DFT results

## *CCCC(C)O → *CCCCC + *O on theta-CuAl$_2$(001) (Al-terminated)
r²SCAN+rVV10//rev-vdW-DF2 results
remark: the same calculation in rev-vdW-DF2 missed its lab check; the surface itself rearranges
E$_{TS}$ − E$_{IS}$, with the adsorbed reactant as initial state: 0.76 eV

## a-SiCN:H with 21 at.% H (modeled as Si$_{46}$N$_{32}$C$_{26}$H$_{28}$), reaction Si-N + HF → Si-F + H-N of one molecule with one Si-N bond, one site chosen for a low TS energy: bond length 1.81 Å, Si under attack bound to 2 N and 2 C, departing N bound to 3 Si at 95° and 130° from the bond
transition-state theory on r²SCAN+rVV10 results
remark: not checked against measurements; the glass is a bond-switching model; this glass's gap and easiest reactions may be those of defects; the highest of 2 saddles; no tunnelling or back reaction
lg k at 400 °C (rate constant k in s⁻¹, reactant molecule already beside the bond): 11.2
reaction rate per bond at 400 °C in equilibrium with a gas reservoir at 1 bar (log10 of the value in s⁻¹): 6.1
lg k at 900 °C (rate constant k in s⁻¹, reactant molecule already beside the bond): 11.8
reaction rate per bond at 900 °C in equilibrium with a gas reservoir at 1 bar (log10 of the value in s⁻¹): 5.7

## AlCl₃ on the chlorinated rutile TiO₂(110) surface carrying 2.6 terminal and 2.6 bridging Cl atoms per nm², molecular adsorption, coverage 0.87 nm⁻²
r²SCAN+rVV10 in VASP results
remark: not checked against measurements; depends on the slab's thickness; counts from the monomer, though the vapour can be largely dimers
electronic adsorption energy ΔE$_{ads}$, exothermic negative: -1.78 eV

## wurtzite AlN with B on 8.33% of the cation sites, with the dopants confined to every second basal plane, stress-free, Al44B4N48 cell, uniform polarization reversal through the layered hexagonal structure
r²SCAN results
c-axis spontaneous polarization, half the polarization change on switching: 138.9 μC cm⁻²

## am-InGaZnO$_4$, In atom (bonded to 6 O; 3.82 Å from the defect) at an O vacancy (charge 0; the missing O was bonded to 1 In and 2 Ga; nearest metals Ga at 1.6 Å, Ga at 1.8 Å, In at 2.3 Å, Zn at 2.9 Å and Zn at 3.0 Å)
r²SCAN results
remark: not checked against measurements; a learned potential made the glass; with the core hole its sign may differ
initial-state In 1s core-level binding energy shift relative to the In average in the defect-free film: -0.11 eV
change in the atom's initial-state In 1s binding energy on introducing the defect: 0.47 eV

## N(ads) on the (Al,Ir)-terminated (110) face of IrAl, nitrogen coverage of 2.0 nm⁻², most stable position
rev-vdW-DF2 results
lowest of the three vibrational frequencies of N (host atoms fixed): 248 cm^-1
middle of the three vibrational frequencies of N (host atoms fixed): 317 cm^-1
ν$_{max}$(N) (highest of 3 modes, fixed host): 749 cm^-1

## gaseous ReF4⁻, triplet, anion of: rhenium tetrafluoride
ωB97M-V//ωB97X-D3(BJ) results
remark: a ground state's spin is unsure
relative electronic energy of the quintet state (triplet = 0): 0.01 eV

## am-In$_2$O$_3$, O atom (bonded to 4 In; 3.54 Å from the defect) at interstitial H (charge -1; as a hydroxyl; nearest metals In at 2.7 Å, In at 2.7 Å, In at 2.8 Å, In at 3.0 Å and In at 3.1 Å)
r²SCAN results
remark: such values missed their lab check; a learned potential made the glass; it may ionize in a larger cell; metals trap two of the electrons, and in HSE06 such forms are almost never as stable as charge +1
¹⁷O QCC (C_Q): 2.29 MHz
electric field gradient asymmetry parameter: 0.73

## SiCl$_3$I(a) → SiCl$_3$(a) + I(a) on NiSi(111)-Ni/Si
optB88-vdW//rev-vdW-DF2 results
remark: the same calculation in rev-vdW-DF2 missed its lab check
E$_{TS}$ − E$_{IS}$, with the adsorbed reactant as initial state: 0.45 eV
E$_a$,app (from the gas-phase reactant): -0.22 eV

## HfO$_2$ in the tetragonal P42/nmc structure with Y replacing 6.25% of the cations, charge-balanced by vacancies on 1.56% of the O sites, in-plane lattice fixed to the polar phase's (111) plane at -3% biaxial strain, most stable orientation of this phase, one Hf$_{30}$Y$_2$O$_{63}$ special quasirandom structure
GGA-PBEsol results
remark: not checked against measurements; the tetragonal cell is distorted, and is tetragonal only on average
mean electronic dielectric constant: 4.91

## a-HfO$_2$ with an OH site density of 6.7 sites/nm², reaction C6H13S* → C6H12 + S* + H* at a full inhibitor layer of hexanethiol (bound by HexSH + OH* → C6H13S* + H2O; 4.2 per nm²), 1.19 nm² supercell
transition-state theory on HSE06-D3(BJ)//r²SCAN+rVV10 results
remark: r2SCAN+rVV10 missed its lab check on layers' densities and losses; one patch of a glass that a learned potential made; the loss may only thin the layer; with estimated vibrations
log10 of the site-normalized net reaction rate in s⁻¹ at 150 °C, with competing channels neglected: -11.8
log10 of the site-normalized net reaction rate in s⁻¹ at 250 °C, with competing channels neglected: -7.1
log10 of the site-normalized net reaction rate in s⁻¹ at 350 °C, with competing channels neglected: -3.9
log10 of the site-normalized net reaction rate in s⁻¹ at 450 °C, with competing channels neglected: -1.5

## AgRbF$_3$ (space group I4/mcm), geometry optimized at the r²SCAN level
HSE results
ρ₀λ product along a (constant mean free path approximation): 53.0 ×10⁻¹⁶ Ω m²
product of bulk resistivity and electron mean free path for current along c, with constant mean free path: 22.0 ×10⁻¹⁶ Ω m²
ratio λ/⟨σ⟩ of mean free path to direction-averaged conductivity (constant λ): 36.1 ×10⁻¹⁶ Ω m²

## amorphous Ta2O5 with 4.7 OH per nm², reaction O-H* + Mo(PhEt)2 → O-Mo(PhEt)(PhEt·H)* (Mo(PhEt)2 = bis(ethylbenzene)molybdenum), 1.27 nm² cell
HSE06-D3(BJ)//r²SCAN+rVV10 results
remark: r2SCAN+rVV10 missed its lab check on barriers; a lower path may exist; crowded by its periodic images; one patch of a glass that a learned potential made; the slab has a lower form
activation barrier from the adsorbed state: 1.35 eV
transition-state level, with the zero of energy at the separated reactants: -0.29 eV

## β-Si$_3$N$_4$(0001) (NH$_2$: 6.0 nm⁻², NH: 6.0 nm⁻²), gain peak (mostly the bend of NH bonded to Hf and Si) in the infrared difference spectrum (after less before, reacting groups only, field normal to the surface, 20 cm-1 line width) of the step N-H* + Hf(MeCp)2Me(OMe) → N-Hf(MeCp)2(OMe)* + CH4, cell area 1.5 nm²
r²SCAN+rVV10 results
remark: such values missed their lab check in r2SCAN+rVV10; the product may have lower forms
ω$_{harm}$: 1096 cm^-1

## Zn-substituted wurtzite BeO (16.7% cation-site substitution), zero external stress, random alloy modelled by one Be$_{40}$Zn$_8$O$_{48}$ SQS, no domain walls
r²SCAN results
remark: not checked against measurements
piezoelectric charge constant d33: 1.5 pm/V
piezoelectric charge constant d31: -0.8 pm/V
piezoelectric charge constant d15: -1.0 pm/V
d33,f piezo coefficient of a clamped thin film (c-axis direction): 1.06 pm/V

## gaseous BH3, name: borane
ωB97X-D3(BJ) results
ω_1 (harmonic, 6 modes in ascending order): 1157 cm^-1
ω_2 (harmonic, 6 modes in ascending order): 1207 cm^-1
ω_3 (harmonic, 6 modes in ascending order): 1207 cm^-1
ω_4 (harmonic, 6 modes in ascending order): 2568 cm^-1
ω_5 (harmonic, 6 modes in ascending order): 2703 cm^-1
ω_6 (harmonic, 6 modes in ascending order): 2703 cm^-1

## interstitial O in non-crystalline In-Ga oxide of metal ratio In:Ga = 1:2, local structure when q = 0: peroxide unit, O–Ga/O–In = 1.95/2.25 Å for one O and 1.97/2.30 Å for the other
HSE results
remark: a learned potential made the glass; not checked against measurements, and a related check on crystals missed; one site in one model; includes a lasting rearrangement of the glass
(0/2-) defect level above the top of the valence band: 1.55 eV

## the aqueous cleavage of the Ge-Ge bond of Ge(GeH3)F2-GeH3 (a cluster model of germanium) by OH⁻, 3 further explicit waters, etchant at 1 mol/L, associative path
r²SCAN-D4/SMD//B3LYP-D4 results
remark: this method missed its lab check; no saddle was found, so a constrained structure stands in for it; in ωB97M-V/SMD it lies below a neighboring minimum, so is no barrier from that side
ΔG of TS1 for Ge-O bond formation at 25 °C with respect to the separate reactants: 25.9 kJ mol⁻¹

## 3C-SiC (space group F-43m), vanadium incorporated on the C sublattice
r²SCAN with HSE06 band edges results
remark: less sure for a partly filled d or f shell; an unsure finite-size correction; this method missed its lab check
(3+/2+) defect level above the top of the valence band: 0.84 eV
(3+/2+) defect level below the bottom of the conduction band: 1.38 eV

## beta-Ga2O3 (space group C2/m), F on O's site next to N on O's site, charge +1, spin 1/2, on the O site with 3 Ga at a mean 1.91 Å and the O site with 3 Ga at a mean 1.87 Å, about C1 symmetry, nucleus: Ga with 1 N at 1.93 Å and 4 O at 1.94 to 2.08 Å, 1.93 Å from the atom with the most spin
r²SCAN on HSE06 geometries results
remark: the sign means little, as η is near 1
⁶⁹Ga quadrupolar coupling constant C$_Q$: -37.6 MHz

## surface step WCl$_5$* + H* → WCl$_4$* + HCl* on the (110) face of tungsten
harmonic transition-state theory on RPBE//rev-vdW-DF2 results
remark: the barrier may be far too high, as the path may not begin at the reactant's lowest pose; only an estimate, as no saddle converged
log10 of the forward rate coefficient in s⁻¹ per surface site at 200 °C, for unit coverages of the reactants: -8.7
log10 of the forward rate coefficient in s⁻¹ per surface site at 300 °C, for unit coverages of the reactants: -4.4
log10 of the forward rate coefficient in s⁻¹ per surface site at 400 °C, for unit coverages of the reactants: -1.4
log10 of the backward rate constant in site⁻¹ s⁻¹ at 300 °C and unit coverages: 6.9

## fluorosilicate glass (SiOF) with 7% F (modelled as Si36F8O68), one He atom, at one cell's bottleneck, in a ring of 7 Si and 7 O atoms, centred 2.1 Å from the nearest atom of the undisturbed glass, closest contact He to O 2.37 Å
transition-state theory on r²SCAN+rVV10 results
remark: not checked against measurements; the glass is a bond-switching model; uncertain by an order of magnitude or more; a real film may be far more permeable
log10 P at 25 °C for that cell (dilute-gas permeability P in mol/(m·s·Pa)): -16.3
log10 P at 200 °C for that cell (dilute-gas permeability P in mol/(m·s·Pa)): -15.1
log10 P at 400 °C for that cell (dilute-gas permeability P in mol/(m·s·Pa)): -14.5
log10 P at 900 °C for that cell (dilute-gas permeability P in mol/(m·s·Pa)): -13.8

## gas-phase dissociation Mo(NtBu)(NMe2) → Mo(NMe2) + NtBu
B2GP-PLYP-D3(BJ)//ωB97X-D3(BJ) results
remark: not checked against measurements
bond cleavage energy at 0 K: 5.07 eV

## gas-phase conversion of CuCl to Cu(SiHCl$_2$) via silylation by SiH$_2$Cl$_2$ with release of HCl
PBE0-D3(BJ)//ωB97X-D3(BJ) results
remark: not checked against measurements
enthalpy change of the reaction at 298 K: 48.5 kJ mol⁻¹

## HfO$_2$/SiO$_2$ gate stack on Si(110), O atom (bonded to 2 Si at 1.64 Å with an angle of 129°; 3.0 Å from the defect's centre; 1.5 Å into the amorphous SiO2 from the Si/SiO2 interface at the channel's upper face) at a Si dangling bond (backed by three Si, a centre of the Pb family) (charge 0; spin moment 1 μB; 0.9 Å into the Si from the Si/SiO2 interface at the channel's upper face) in a stack
PBEsol ΔSCF on HSE06 geometries results
remark: atoms' shifts narrowly missed their lab check; one small model of the interface
O 1s binding-energy shift excluding final-state screening, vs. the same atom with no defect: 0.22 eV
core-hole screening contribution to the O 1s shift with respect to the same atom in the absence of the defect: -0.17 eV

## clean (110) surface of molybdenum, reaction MoCl5 → MoCl4* + Cl* at a full inhibitor layer of CF3COOH (bound by CF3COOH → C2OF3* + O* + ½ H2; 3.9 per nm²), 1.54 nm² supercell
r²SCAN+rVV10 results
remark: not checked against measurements; from a constrained structure, not a true saddle; the inhibitors move aside, over an unknown barrier
transition-state level, with the zero of energy at the separated reactants: -0.84 eV

## Ru adatom on free-standing single-layer 1H-MoS$_2$ under 4% biaxial tensile strain, with one S vacancy in the top face and one in the bottom face as close as possible
r²SCAN+rVV10 results
remark: this method missed its lab check
binding energy at the most stable site, relative to the free atom (positive = bound): 5.71 eV
relative energy of the permeation transition state (reference: isolated atom): -4.83 eV
ΔE at the most stable site vs. bulk Ru: 0.96 eV
relative energy of the pass-through transition state (zero: Ru atom in its bulk): 1.85 eV
energy at the most stable site relative to an adatom on the pristine sheet: -2.61 eV
energy at the through-sheet saddle point with respect to an adatom on the defect-free sheet: -1.72 eV

## removal of OH from gaseous TaF$_4$(OH) to leave TaF$_4$
B2GP-PLYP-D3(BJ)//ωB97X-D3(BJ) results
remark: not checked against measurements
bond cleavage energy at 0 K: 5.05 eV

## dissociation of ZnH(OH)⁻ into Zn(OH)⁻ and H in the gas phase
ωB97M-V//ωB97X-D3(BJ) results
remark: not checked against measurements; the ion is at best metastable
0 K dissociation energy: 1.74 eV

## the reaction Ti(CH3)2* → Ti(CH2)(CH3)* + H* on Al-terminated Al3Ti(110)
optB88-vdW//rev-vdW-DF2 results
remark: this method puts whole depositions too far uphill
ΔE of reaction with adsorbates at infinite separation: 0.28 eV

## TiI₄* → TiI₃* + I* on Si/Ti-terminated Ti₅Si₃(0001)
rev-vdW-DF2 results
remark: this method missed its lab check; the program warned about an electronic state; the barrier may be far too high, as the path may not begin at the reactant's lowest pose; it probably has a faster way to split
E$_{TS}$ − E$_{IS}$, with the adsorbed reactant as initial state: 0.79 eV
E$_a$,app (from the gas-phase reactant): -2.85 eV

## hexagonal La$_2$O$_3$ (space group P-3m1), $\mathrm{N_{i}}$ center
HSE results
remark: the guest may have taken a host atom's site
d$_{NN}$(N–La) at q = -3: 2.66 Å